YNiRuGe2 in I-4m2
functional: r2SCAN meta-GGA
Ge quadrupolar coupling constant C_Q (absolute value): 29.6 MHz
highest NQR transition frequency for Ge: 4.77 MHz